DFT results

At the HSE06 level, the YCuIn(10-10) surface (No. 189) (12.9 Å thick film) shows a WF of 3.32 eV.